Compound & System & Method & Remark & ΔE of ligand uptake [eV] \\
\hline
α-AlF$_3$(01$\bar{1}$2), six-coordinated site & reaction Al(Me2amd)* + F* + H(Me2amd)(g) → Al(Me2amd)2* + HF(g) (Me2amd = N,N'-dimethylacetamidinate) at a top Al atom (originally bonded to 6 F), 1.92 nm² cell & ωB97M-V//r2SCAN+rVV10 & not checked against measurements; a state may be metastable & 1.58 \\
fluorinated monoclinic ZrO$_2$($\bar{1}$11) surface at a F coverage of 18.0 nm⁻² & reaction Zr* + PEt3(g) → Zr(PEt3)* at a top Zr atom (originally bonded to 6 F; already out on the surface, 6.4 Å from its lattice site), in a rebuilt form of the surface, 1.33 nm² cell & HSE06-D3(BJ)//r2SCAN+rVV10 & not checked against measurements; a state may be metastable; the surface has many rebuilt forms, and lower ones may exist; the surface is metastable, as it has a lower form & -2.02 \\